Calculated properties

Formula, Symmetry, Case, Method, Remark, Result
rutile-phase TiO2, -, "(101) film coherently strained to RhO2, space group P21/c, ideal rutile axes, single domain, T = 0 K, constant strain", DFT-LDA, the same calculation in r2SCAN+rVV10 missed its lab check; undoped rutile TiO2 comes out much too soft, relative permittivity normal to the film between −1 and +1 MV/cm 217; electric-field-induced polarisation normal to the film plane at 1 MV/cm 19.16 μC/cm2; energy density ∫E dP on charging to 1 MV/cm along the surface normal 8.86 J/cm³
α-cristobalite SiO2(101) with 4.9 single silanols per nm², -, "surface O atom (bonded to Si, and to Hf of the adsorbate; 0.4 Å below the adsorbate-free surface's top heavy atom) beside the adsorbed product of the step O-Hf(C5H5)(NMe2)2* + H2O → O-Hf(C5H5)(NMe2)(OH)* + HNMe2 (earlier: HfCp(NMe2)3 binds at O-H and loses NMe2 as HNMe2), coverage 0.61 per nm²", r2SCAN ΔSCF on r2SCAN+rVV10 geometries, "its lab check passed, but had no case like this; the product may have lower forms", "BE(O 1s) relative to E_vac of the surface prior to adsorption (single-line experimental calibration) 536.61 eV; O 1s chemical shift referenced to the substrate's own O 1s line -1.37 eV; O 1s XPS shift due to initial-state effects, measured from the substrate's own peak -0.65 eV; core-hole screening contribution to the O 1s BE shift relative to the substrate signal -0.72 eV"
SiH3SiH2(ads) on Cl-precovered Mo(110) with an Cl areal density of 5.3 × 10^14 cm⁻², -, A = 1.12 nm², rev-vdW-DF2, "the layer rearranges into a higher form than its reference, and a lower one may exist; an adsorbate has partly split; an adsorbed state may be short-lived", adsorbate net charge from Bader charge analysis -0.90 e; change in surface work function after adsorption 0.18 eV; highest adsorbate normal-mode frequency (harmonic approximation) 2136 cm^-1
MoOF4···B(OH)(OSiH3)2 precursor complex for gas-phase conversion to MoO(OB(OSiH3)2)F3 and HF, -, singlet; second reactant: a molecular model of boron's hydroxyl; surface modeled: silica, ωB97X-D3(BJ), -, H-F bond distance (bond that forms during the reaction) 2.48 angstrom; Mayer bond order of the H–F bond formed in the reaction 0.00
low-density non-crystalline InGaZnO4 (mass density 5.53 g/cm³), -, "Zn atom (bonded to 4 O at 1.93 to 2.11 Å), quenched structure 6, no defects", r2SCAN with semicore states, such values missed their lab check; a learned potential made the glass, ⁶⁷Zn NMR quadrupolar coupling parameter C_Q 26.1 MHz
single gas-phase pair of neutral As and Kr atoms, -, "Φ = V/VC, with VC the bare-nucleus Coulomb repulsion, lowest electronic state found", scalar-relativistic r2SCAN, not checked against measurements, interatomic screening function at 1.3 Å separation 0.00352; interatomic screening function at 1.4 Å separation 0.00258; interatomic screening function at 1.5 Å separation 0.00189; interatomic screening function at 1.6 Å separation 0.00139; interatomic screening function at 1.8 Å separation 0.000762; interatomic screening function at 2 Å separation 0.000451
amorphous In-Ga oxide (In:Ga = 3:1), -, "O atom (bonded to 3 In and 1 Ga; 3.00 Å from the defect) at an O vacancy holding one H (charge -1; as H on metal; the missing O was bonded to 3 In and 1 Ga; nearest metals Ga at 1.3 Å, In at 1.7 Å, In at 2.6 Å, In at 2.6 Å and In at 3.7 Å)", LAK on r2SCAN geometries, "such values missed their lab check; a learned potential made the glass; metals trap two of the electrons, and in HSE06 such forms are almost never as stable as charge +1", ¹⁷O quadrupole coupling C_Q (eQV_zz/h) 2.79 MHz
Si2N2O, -, "N recoil, 200-atom sinoite supercell with a > b > c at 0 K, struck atom 3-fold coordinated by Si, momentum along [0.34 0.45 -1], at 51° to the direction of a bonded atom, initial line of flight passing 1.3 Å from the Si atom 1.1 Å ahead", r2SCAN molecular dynamics, -, maximum kinetic energy of any atom other than the PKA at a recoil energy of 11.9 eV 0.6 eV; maximum kinetic energy of any atom other than the PKA at a recoil energy of 14.3 eV 0.8 eV; maximum kinetic energy of any atom other than the PKA at a recoil energy of 15.7 eV 0.8 eV; maximum kinetic energy of any atom other than the PKA at a recoil energy of 17.2 eV 0.7 eV
Ca-doped polar orthorhombic ZrO2 (Pca2₁) with Ca on 3.12% of cation sites and charge-compensating vacancies on 1.56% of O sites, -, "film orientation (111), biaxial strain 0%, one Zr31CaO63 SQS, switching path: uniform, via Pbcm, oxygen through the cation planes", DFT-LDA, not checked against measurements, "switching barrier Eb 136.6 meV per formula unit; energy of the switched state relative to the initial state, with the dopant sites unchanged -0.1 meV per formula unit; Ps = ΔP/2 along the c axis 65.4 μC/cm2"
reaction Al(N(CH3)2)2Cl* → Al(N(CH3)2)Cl* + N(CH3)2* on Al-terminated θ-CuAl2(001), -, -, harmonic transition-state theory on r2SCAN+rVV10//rev-vdW-DF2, the same calculation in rev-vdW-DF2 missed its lab check on barriers, "log₁₀ of the forward rate constant kf (s⁻¹) at 200 °C 6.8; log₁₀ of the forward rate constant kf (s⁻¹) at 300 °C 8.0; log₁₀ of the forward rate constant kf (s⁻¹) at 400 °C 8.8; log10 of the reverse rate coefficient in s⁻¹ per surface site at 300 °C, for unit coverages of the reacting species 8.8; log₁₀ of the surface reaction probability per collision from the gas phase at 300 °C 0.0"
single gas-phase pair of neutral Sc and Sr atoms, -, "head-on impact, CM-frame energies, lowest electronic state obtained", scalar-relativistic r2SCAN, not checked against measurements, minimum internuclear distance at a collision energy of 1 eV 2.294 angstrom; minimum internuclear distance at a collision energy of 3 eV 1.999 angstrom; minimum internuclear distance at a collision energy of 10 eV 1.677 angstrom; minimum internuclear distance at a collision energy of 30 eV 1.388 angstrom; minimum internuclear distance at a collision energy of 100 eV 1.074 angstrom; minimum internuclear distance at a collision energy of 300 eV 0.815 angstrom
wurtzite AlN, -, "P at the Al position (P_Al), charge -3, spin 1/2, about C1 symmetry, nucleus: Al with 4 N at 1.86 to 1.92 Å and 1 P at 2.55 Å, 2.55 Å from the atom with the most spin", HSE06 hybrid DFT, "this charge is never the stable one; rough, as it's sensitive to the k-mesh; the isotropic part lacks core polarization", principal ²⁷Al hyperfine coupling of smallest magnitude -5.10 MHz; intermediate-magnitude principal value of the ²⁷Al hyperfine tensor -8.22 MHz; aluminum-27 A-tensor principal value with the largest magnitude -9.18 MHz
gas-phase dissociative electron attachment e⁻ + Ru(Me-amd) → Ru⁻ + Me-amd, -, "Me-amd: N,N'-dimethylacetamidinato", CCSD(T)//ωB97X-D3(BJ), not checked against measurements; a ground state's spin is unsure; an atom's spin-orbit lowering may be too small, thermochemical threshold Eth(0 K) 1.87 eV
Sc-O bond breaking by HF(aq) in Sc2O3 modeled as a Sc(OH)F(H2O)-OSc(OH)2(H2O) cluster, -, "microsolvated by 3 extra waters, 1 mol/L etchant, metal binds the entering ligand first", ωB97M-V/SMD//B3LYP-D4, "this method missed its lab check; the metal has fewer neighbors than in many solids, so may react far more easily than its film; the metal may hold too few waters; ωB97M-V's barriers on metals are below measured ones; forms with a further bridge, which can be much lower, were left out", "gas-phase electronic contribution to ΔG‡ at 25 °C 29.5 kJ/mol; solvation part of ΔG_act (continuum model, T = 25 °C) 14.1 kJ/mol; zero-point component ΔE_ZPE of the Gibbs activation energy at 25 °C -0.9 kJ/mol; thermal enthalpy contribution to the Gibbs free energy of activation at 25 °C -1.1 kJ/mol; ΔG‡ − ΔH‡ at 25 °C (entropic term, −TΔS‡) 2.0 kJ/mol"
amorphous In-Ga-Zn-O (In:Ga:Zn = 1:2:1), -, "O atom (bonded to 2 Ga and 2 Zn; 3.75 Å from the defect) at interstitial H (charge +1; as a hydroxyl; nearest metals Ga at 2.4 Å, Ga at 2.4 Å, Ga at 2.7 Å, Ga at 2.8 Å and Ga at 3.2 Å)", r2SCAN meta-GGA, "not checked against measurements; a learned potential made the glass; includes a lasting rearrangement of the glass; without the cell's charged background, about 0.2 eV higher per unit of positive charge; with the core hole its sign may differ", initial-state O 1s core-level binding energy shift relative to the O average in the defect-free film -0.12 eV; initial-state chemical shift of the O 1s XPS binding energy from the same atom's defect-free value 0.02 eV
one Mo atom on free-standing monolayer 1H-MoSe2 with two neighbouring empty Se columns, -, at the transition state for passing through, r2SCAN+rVV10, the spin state depends on the k-mesh, Hirshfeld magnetic moment of Mo 0.29 μB; total spin moment of the cell 0 μB
gaseous AuBr2, -, name: gold dibromide, ωB97M-V//ωB97X-D3(BJ), "not checked against measurements; includes a large, rough spin-orbit shift; a ground state's spin is unsure; the ion may have a lower form", adiabatic ionization energy (rearranged cation) 9.91 eV
"BaTiO3 (perovskite, 8 f.u. cell, 7 Ca in place of Ba)", -, "one quasi-random cell, stress-free, space group Pm", r2SCAN+rVV10, not checked against measurements, effective CN of Ba atoms 11.8; maximum deviation of barium from its ideal crystallographic position 0.08 angstrom; avg. bond distance for Ti 1.937 angstrom; shortest Ti–ligand distance 1.828 angstrom; effective CN of Ti atoms 5.5; maximum deviation of titanium from its ideal crystallographic position 0.20 angstrom
MoSi2, I4/mmm, "freestanding 0.44-nm-diameter nanowire oriented along the [001] direction, 9 atoms/cell, cell formula Mo3Si6", r2SCAN meta-GGA, "partly reconstructed from the ideal cut; magnetic here, unlike the bulk, perhaps spuriously; another spin state competes", largest local magnetic moment on any atom 0.70 μB; minimum local magnetic moment (negative if antiparallel to the largest) -0.03 μB; sum of local magnetic moments per 9-atom cell 1.04 μB
gas-phase dissociation Mo(NtBu)(NMe2)2⁺ → Mo(NtBu)(NMe2) + NMe2⁺, -, -, ωB97M-V//ωB97X-D3(BJ), "not checked against measurements; a ground state's spin is unsure; the ion is taken intact, though it has a lower isomer", reaction energy for dissociation at 0 K 6.26 eV
CCHCO* dissociation to CCHC* + O* at the (211) surface of iridium, -, -, rev-vdW-DF2, this method missed its lab check, activation barrier relative to the adsorbed reactant 1.64 eV
"H-containing amorphous SiOCN (11 at.% H, simulated as Si40O40N18C10H14)", -, "one CO molecule, passing through a ring of 7 Si, 2 N and 5 O at one periodic cell's bottleneck, centred 1.76 Å from the nearest atom of the undisturbed structure, closest contact 2.35 Å between C of the gas and O of the glass", r2SCAN+rVV10, "not checked against measurements; the glass is a bond-switching model; for the intact gas, which may also react with the glass", "permeation activation energy EP (maximum along the most favorable pathway through the glass, measured from the free gas) 1.89 eV; diffusion energy barrier ΔE_diff (top of the easiest pathway through the glass, with the lowest-energy site as zero) 2.26 eV; change in the permeation barrier due to zero-point motion 0.06 eV"
α-GaN, -, "H–As defect pair (H_i–As_N), in the q = -1 charge state", r2SCAN meta-GGA, -, "atoms-in-molecules (AIM) charge of one gallium atom 0.3 Å from the defect's center 1.44 e; atoms-in-molecules (AIM) charge of one nitrogen atom 2.0 Å from the defect's center -1.60 e; avg. Bader charge (2 N sites, 2.1 Å from defect center) -1.62 e; avg. Bader charge (3 Ga sites, 3.1 Å from defect center) 1.62 e; avg. Bader charge (3 Ga sites, 3.5 Å from defect center) 1.40 e; avg. Bader charge (3 N sites, 3.7 Å from defect center) -1.60 e"
amorphous form of Ga2O3, -, "O atom (neighbours Ga at 1.92 Å (which has 5 O), Ga at 1.96 Å (3 O), Ga at 2.03 Å (5 O), Ga at 2.10 Å (5 O); 3.53 Å from the defect) at an O vacancy (charge 0; the missing O was bonded to 3 Ga; nearest metals Ga at 1.2 Å, Ga at 1.9 Å, Ga at 2.5 Å, Ga at 3.3 Å and Ga at 3.4 Å), 1 eV broadening, energies calibrated against the measured ZnO peak", r2SCAN with half a core hole, such values missed their lab check; a learned potential made the glass; includes a lasting rearrangement of the glass, "O K-edge absorption threshold (taken at a cross-section of 0.25 Mb) 532.66 eV; O K-edge XAS intensity-weighted average energy (IWAE, 528–548 eV) 539.60 eV; E_peak (O K-edge XAS, peak 1 of 6) 534.5 eV; energy position of oxygen K-edge XANES peak 2 of 6 537.2 eV; energy of the 3rd of 6 peaks in the O K-edge XAS spectrum 539.1 eV; O K-edge XANES peak energy (peak 4 of 6) 541.6 eV"